Simulation summary

BEEF-vdW on rev-vdW-DF2 geometries gives an ordered monolayer of the sulfonic acid C18H38O3S (R-SO3H → RSO3* + ½ H2, R = octadecyl) on bare (111)-oriented copper surface (remark: not checked against measurements; a small difference, which magnifies errors) a grafting energy per additional molecule between grafting densities of 3.64 and 4.55 nm⁻² (negative = favourable) of -2.4 eV and a grafting energy per additional molecule between grafting densities of 4.55 and 5.21 nm⁻² (negative = favourable) of 0.5 eV.
RPBE//r2SCAN+rVV10 predicts that an inhibitor layer of benzenethiol (bound by PhSH → C6H5* + S* + ½ H2) on Ru (0001), bare (surface cell area 1.57 nm²) (remark: r2SCAN+rVV10 missed its lab check on layers' densities and losses; the first product reacted further; this form may be reached only by further steps) has a reaction energy per molecule for raising the grafting density from 0 to 0.6 nm⁻² of -2.65 eV, a reaction energy per molecule for raising the grafting density from 0.6 to 1.3 nm⁻² of -2.14 eV, a reaction energy per molecule for raising the grafting density from 1.3 to 1.9 nm⁻² of -1.60 eV and a reaction energy per molecule for raising the grafting density from 1.9 to 2.5 nm⁻² of -0.76 eV.
optB88-vdW on rev-vdW-DF2 geometries predicts that an ordered monolayer of the sulfonic acid C18H38O3S (R-SO3H → RSO3* + H*, R = octadecyl, H* on a surface anion) on bare monoclinic HfO2(001) (remark: not checked against measurements; a small difference, which magnifies errors; at one density or more, includes a rearrangement of the surface) has a grafting energy per additional molecule between grafting densities of 2.53 and 3.79 nm⁻² (negative = favourable) of -5.2 eV.
optB88-vdW on rev-vdW-DF2 geometries gives an ordered monolayer of the thiol C11H24S (R-SH → RS* + H*, R = undecyl, H* on a surface anion) on bare α-Al2O3(0001) (remark: not checked against measurements; a small difference, which magnifies errors) a grafting energy per additional molecule between grafting densities of 2.56 and 3.41 nm⁻² (negative = favourable) of -2.4 eV and a grafting energy per additional molecule between grafting densities of 3.41 and 5.11 nm⁻² (negative = favourable) of -2.7 eV.
rev-vdW-DF2//r2SCAN+rVV10 predicts that an inhibitor layer of tris(dimethylamino)(methyl)silane (bound by SiMe(NMe2)3 → SiC5H15N2* + C2H6N*) on W (110), bare (surface cell area 1.48 nm²) (remark: r2SCAN+rVV10 missed its lab check on layers' densities and losses) has a reaction energy per molecule for raising the grafting density from 0 to 0.7 nm⁻² of -3.51 eV, a reaction energy per molecule for raising the grafting density from 0.7 to 1.3 nm⁻² of -2.26 eV and a reaction energy per molecule for raising the grafting density from 1.3 to 2 nm⁻² of 4.11 eV.
optB88-vdW//r2SCAN+rVV10 gives an inhibitor layer of N,N-dimethylaniline (bound by PhNMe2 → C8H10N* + ½ H2) on clean TiN(100) surface (surface cell area 1.78 nm²) (remark: r2SCAN+rVV10 missed its lab check on layers' densities and losses; its electronic state is in doubt) a reaction energy per molecule for raising the grafting density from 0 to 0.6 nm⁻² of -0.55 eV, a reaction energy per molecule for raising the grafting density from 0.6 to 1.1 nm⁻² of -0.82 eV, a reaction energy per molecule for raising the grafting density from 1.1 to 1.7 nm⁻² of -0.91 eV, a reaction energy per molecule for raising the grafting density from 1.7 to 2.2 nm⁻² of -1.12 eV and a reaction energy per molecule for raising the grafting density from 2.2 to 2.8 nm⁻² of 1.19 eV.
optB88-vdW on rev-vdW-DF2 geometries gives an ordered monolayer of the amine C12H27N (R-NH2 → RNH2*, R = dodecyl) on bare (001) surface of the monoclinic polymorph of WO3 (remark: not checked against measurements; a small difference, which magnifies errors) a grafting energy per additional molecule between grafting densities of 1.84 and 3.69 nm⁻² (negative = favourable) of -3.0 eV.
rev-vdW-DF2//r2SCAN+rVV10 gives an inhibitor layer of phenylphosphonic acid (bound by PhPO3H2 + OH* → PC6H6O3* + H2O) on amorphous SiO2 with 4.1 OH/nm² (surface cell area 1.45 nm²) (remark: r2SCAN+rVV10 missed its lab check on layers' densities and losses; one patch of a glass that a learned potential made; the slab has a lower form) a reaction energy per molecule for raising the grafting density from 0 to 0.7 nm⁻² of -0.91 eV, a reaction energy per molecule for raising the grafting density from 0.7 to 1.4 nm⁻² of -0.62 eV, a reaction energy per molecule for raising the grafting density from 1.4 to 2.1 nm⁻² of -1.30 eV, a reaction energy per molecule for raising the grafting density from 2.1 to 2.8 nm⁻² of -0.31 eV, a reaction energy per molecule for raising the grafting density from 2.8 to 3.4 nm⁻² of -0.10 eV and a reaction energy per molecule for raising the grafting density from 3.4 to 4.1 nm⁻² of 0.06 eV.
optB88-vdW on rev-vdW-DF2 geometries predicts that an ordered monolayer of the thiol C11H22S (R-SH → RS* + ½ H2, R = undec-10-enyl) on bare (110)-oriented molybdenum surface (remark: not checked against measurements; a small difference, which magnifies errors) has a grafting energy per additional molecule between grafting densities of 3.58 and 4.09 nm⁻² (negative = favourable) of -3.4 eV and a grafting energy per additional molecule between grafting densities of 4.09 and 4.77 nm⁻² (negative = favourable) of -3.6 eV.